First-principles data

r2SCAN+rVV10 predicts that the 121Sb Mössbauer spectrum of trigonal LiCaSbCl₆ (space group P-31c) has a δ(Sb) relative to InSb of -10.84 mm/s, a signed quadrupole coupling constant (QCC) of Sb of 0.18 mm/s, an EFG Vzz (Sb) of -0.41 ×10²¹ V/m² and an asymmetry parameter of the electric field gradient at Sb of 0.00.
r2SCAN+rVV10 gives the 121Sb Mössbauer spectrum of monoclinic La₆Bi₂SbSe₃ (space group C2/m) a δ(Sb) relative to InSb of 1.20 mm/s, a signed quadrupole coupling constant (QCC) of Sb of -0.80 mm/s, an EFG Vzz (Sb) of 1.83 ×10²¹ V/m² and an asymmetry parameter of the electric field gradient at Sb of 0.15.
r2SCAN+rVV10 gives the 121Sb Mössbauer spectrum of rhombohedral SrGa₂Sb₂ (space group R-3m) a δ(Sb) relative to InSb of 0.97 mm/s, a signed quadrupole coupling constant (QCC) of Sb of 5.99 mm/s, an EFG Vzz (Sb) of -13.7 ×10²¹ V/m² and an asymmetry parameter of the electric field gradient at Sb of 0.00.
r²SCAN gives the 121Sb Mössbauer spectrum of hexagonal Zr₄InC₂Sb (space group P-6m2) a δ(Sb) relative to InSb of 0.05 mm/s, a signed quadrupole coupling constant (QCC) of Sb of 10.24 mm/s, an EFG Vzz (Sb) of -23.4 ×10²¹ V/m² and an asymmetry parameter of the electric field gradient at Sb of 0.00.
r²SCAN gives the 121Sb Mössbauer spectrum of orthorhombic SrRhSb (space group Pnma) a δ(Sb) relative to InSb of 1.50 mm/s, a signed quadrupole coupling constant (QCC) of Sb of -3.07 mm/s, an EFG Vzz (Sb) of 7.00 ×10²¹ V/m² and an asymmetry parameter of the electric field gradient at Sb of 0.20.
r²SCAN gives the 121Sb Mössbauer spectrum of trigonal AuSbTeO₆ (space group P-31c) a δ(Sb) relative to InSb of 7.12 mm/s, a signed quadrupole coupling constant (QCC) of Sb of -2.80 mm/s, an EFG Vzz (Sb) of 6.40 ×10²¹ V/m² and an asymmetry parameter of the electric field gradient at Sb of 0.00.
r2SCAN+rVV10 gives the 121Sb Mössbauer spectrum of rhombohedral Cs₆PdSb₂ (space group R-3m) a δ(Sb) relative to InSb of 1.00 mm/s, a signed quadrupole coupling constant (QCC) of Sb of -2.50 mm/s, an EFG Vzz (Sb) of 5.71 ×10²¹ V/m² and an asymmetry parameter of the electric field gradient at Sb of 0.00.
r²SCAN predicts that the 121Sb Mössbauer spectrum of tetragonal SnVSbO₆ (space group P4₂nm) has a δ(Sb) relative to InSb of 7.85 mm/s, a signed quadrupole coupling constant (QCC) of Sb of -1.98 mm/s, an EFG Vzz (Sb) of 4.52 ×10²¹ V/m² and an asymmetry parameter of the electric field gradient at Sb of 0.60.
r2SCAN+rVV10 gives the 121Sb Mössbauer spectrum of monoclinic TiSbSe₄ (space group C2/m) a δ(Sb) relative to InSb of -2.70 mm/s, a signed quadrupole coupling constant (QCC) of Sb of -1.76 mm/s, an EFG Vzz (Sb) of 4.02 ×10²¹ V/m² and an asymmetry parameter of the electric field gradient at Sb of 0.39.
r2SCAN+rVV10 predicts that the 121Sb Mössbauer spectrum of orthorhombic La₄GaSbN (space group Cmcm) has a δ(Sb) relative to InSb of 1.44 mm/s, a signed quadrupole coupling constant (QCC) of Sb of 4.11 mm/s, an EFG Vzz (Sb) of -9.38 ×10²¹ V/m² and an asymmetry parameter of the electric field gradient at Sb of 0.33.
r²SCAN gives the 121Sb Mössbauer spectrum of tetragonal Zr₄GeSb (space group P4/mcc) a δ(Sb) relative to InSb of 1.51 mm/s, a signed quadrupole coupling constant (QCC) of Sb of -11.32 mm/s, an EFG Vzz (Sb) of 25.8 ×10²¹ V/m² and an asymmetry parameter of the electric field gradient at Sb of 0.00.
r2SCAN+rVV10 gives the 121Sb Mössbauer spectrum of trigonal RbLi₂ScSb₂ (space group P-3m1) a δ(Sb) relative to InSb of 1.44 mm/s, a signed quadrupole coupling constant (QCC) of Sb of -0.43 mm/s, an EFG Vzz (Sb) of 0.97 ×10²¹ V/m² and an asymmetry parameter of the electric field gradient at Sb of 0.00.
r²SCAN gives the 121Sb Mössbauer spectrum of tetragonal Pd₅AgSb (space group P4/mmm) a δ(Sb) relative to InSb of 1.73 mm/s, a signed quadrupole coupling constant (QCC) of Sb of 2.23 mm/s, an EFG Vzz (Sb) of -5.08 ×10²¹ V/m² and an asymmetry parameter of the electric field gradient at Sb of 0.00.
r2SCAN+rVV10 gives the 121Sb Mössbauer spectrum of orthorhombic Na₃Ba₂EuBiSb₂ (space group Amm2) a δ(Sb) relative to InSb of 1.30 mm/s, a signed quadrupole coupling constant (QCC) of Sb of 1.21 mm/s, an EFG Vzz (Sb) of -2.75 ×10²¹ V/m² and an asymmetry parameter of the electric field gradient at Sb of 0.86.
r²SCAN predicts that the 121Sb Mössbauer spectrum of monoclinic Sr₂RhSbO₆ (space group P2₁/c) has a δ(Sb) relative to InSb of 7.80 mm/s, a signed quadrupole coupling constant (QCC) of Sb of 0.29 mm/s, an EFG Vzz (Sb) of -0.65 ×10²¹ V/m² and an asymmetry parameter of the electric field gradient at Sb of 0.96.
r²SCAN predicts that the 121Sb Mössbauer spectrum of monoclinic Ba₂Pd₆SbTe (space group C2/m) has a δ(Sb) relative to InSb of 2.48 mm/s, a signed quadrupole coupling constant (QCC) of Sb of -2.52 mm/s, an EFG Vzz (Sb) of 5.75 ×10²¹ V/m² and an asymmetry parameter of the electric field gradient at Sb of 0.39.
r²SCAN gives the 121Sb Mössbauer spectrum of Ni9Sb2As (space group P4/mmm) a δ(Sb) relative to InSb of 3.02 mm/s, a signed quadrupole coupling constant (QCC) of Sb of -0.25 mm/s, an EFG Vzz (Sb) of 0.57 ×10²¹ V/m² and an asymmetry parameter of the electric field gradient at Sb of 0.00.
r2SCAN+rVV10 predicts that the 121Sb Mössbauer spectrum of Fr3Cu3Sb2 (space group R-3m) has a δ(Sb) relative to InSb of 1.29 mm/s, a signed quadrupole coupling constant (QCC) of Sb of -0.04 mm/s, an EFG Vzz (Sb) of 0.08 ×10²¹ V/m² and an asymmetry parameter of the electric field gradient at Sb of 0.00.
r²SCAN gives the 121Sb Mössbauer spectrum of monoclinic Rb₂BiSbO₄ (space group C2) a δ(Sb) relative to InSb of -0.94 mm/s, a signed quadrupole coupling constant (QCC) of Sb of 16.71 mm/s, an EFG Vzz (Sb) of -38.1 ×10²¹ V/m² and an asymmetry parameter of the electric field gradient at Sb of 0.60.
r²SCAN predicts that the 121Sb Mössbauer spectrum of Sc4Sb3 (space group I-43d) has a δ(Sb) relative to InSb of 1.61 mm/s, a signed quadrupole coupling constant (QCC) of Sb of -2.09 mm/s, an EFG Vzz (Sb) of 4.76 ×10²¹ V/m² and an asymmetry parameter of the electric field gradient at Sb of 0.00.
r2SCAN+rVV10 predicts that the 121Sb Mössbauer spectrum of rhombohedral La₂SbS (space group R-3m) has a δ(Sb) relative to InSb of 1.15 mm/s, a signed quadrupole coupling constant (QCC) of Sb of -0.79 mm/s, an EFG Vzz (Sb) of 1.80 ×10²¹ V/m² and an asymmetry parameter of the electric field gradient at Sb of 0.00.
r2SCAN+rVV10 gives the 121Sb Mössbauer spectrum of monoclinic SrAu₂BiSb (space group P2₁/m) a δ(Sb) relative to InSb of 0.64 mm/s, a signed quadrupole coupling constant (QCC) of Sb of 2.82 mm/s, an EFG Vzz (Sb) of -6.43 ×10²¹ V/m² and an asymmetry parameter of the electric field gradient at Sb of 0.59.
r²SCAN predicts that the 121Sb Mössbauer spectrum of tetragonal Pt₉CuSb₂ (space group P4/mmm) has a δ(Sb) relative to InSb of 0.39 mm/s, a signed quadrupole coupling constant (QCC) of Sb of -0.30 mm/s, an EFG Vzz (Sb) of 0.68 ×10²¹ V/m² and an asymmetry parameter of the electric field gradient at Sb of 0.00.
r²SCAN predicts that the 121Sb Mössbauer spectrum of monoclinic Na₃Sc₂SbS₆ (space group C2/m) has a δ(Sb) relative to InSb of -8.84 mm/s, a signed quadrupole coupling constant (QCC) of Sb of 1.08 mm/s, an EFG Vzz (Sb) of -2.46 ×10²¹ V/m² and an asymmetry parameter of the electric field gradient at Sb of 0.10.
r2SCAN+rVV10 gives the 121Sb Mössbauer spectrum of orthorhombic Cs₂SrPbSb₂ (space group Ibam) a δ(Sb) relative to InSb of 0.21 mm/s, a signed quadrupole coupling constant (QCC) of Sb of 7.80 mm/s, an EFG Vzz (Sb) of 17.8 ×10²¹ V/m² and an asymmetry parameter of the electric field gradient at Sb of 0.97.
r²SCAN predicts that the 121Sb Mössbauer spectrum of Ba2BiSbO6 (space group Pn-3) has a δ(Sb) relative to InSb of 7.53 mm/s, a signed quadrupole coupling constant (QCC) of Sb of -0.01 mm/s, an EFG Vzz (Sb) of 0.02 ×10²¹ V/m² and an asymmetry parameter of the electric field gradient at Sb of 0.00.
r²SCAN gives the 121Sb Mössbauer spectrum of orthorhombic Pd₈Al₂Sb (space group Imm2) a δ(Sb) relative to InSb of 1.82 mm/s and a signed quadrupole coupling constant (QCC) of Sb of 0.18 mm/s.
r2SCAN+rVV10 predicts that the 121Sb Mössbauer spectrum of rhombohedral Tl₄Bi₃SbSe₈ (space group R-3m) has a δ(Sb) relative to InSb of -7.91 mm/s, a signed quadrupole coupling constant (QCC) of Sb of 0.17 mm/s, an EFG Vzz (Sb) of -0.38 ×10²¹ V/m² and an asymmetry parameter of the electric field gradient at Sb of 0.00.
r2SCAN+rVV10 gives the 121Sb Mössbauer spectrum of monoclinic La₆Si₂SbTe₃ (space group C2/m) a δ(Sb) relative to InSb of 1.13 mm/s, a signed quadrupole coupling constant (QCC) of Sb of -0.98 mm/s, an EFG Vzz (Sb) of 2.23 ×10²¹ V/m² and an asymmetry parameter of the electric field gradient at Sb of 0.23.
r2SCAN+rVV10 predicts that the 121Sb Mössbauer spectrum of Na4NpSb3Te8 (space group R-3m) has a δ(Sb) relative to InSb of -7.22 mm/s, a signed quadrupole coupling constant (QCC) of Sb of -1.02 mm/s and an EFG Vzz (Sb) of 2.34 ×10²¹ V/m².
r²SCAN predicts that the 121Sb Mössbauer spectrum of monoclinic BaPt₂GeSb (space group P2₁/m) has a δ(Sb) relative to InSb of 0.79 mm/s, a signed quadrupole coupling constant (QCC) of Sb of -3.61 mm/s, an EFG Vzz (Sb) of 8.25 ×10²¹ V/m² and an asymmetry parameter of the electric field gradient at Sb of 0.20.
r2SCAN+rVV10 predicts that the 121Sb Mössbauer spectrum of rhombohedral RbLi₂Au₂Sb₂ (space group R-3m) has a δ(Sb) relative to InSb of 0.52 mm/s, a signed quadrupole coupling constant (QCC) of Sb of 11.05 mm/s, an EFG Vzz (Sb) of -25.2 ×10²¹ V/m² and an asymmetry parameter of the electric field gradient at Sb of 0.00.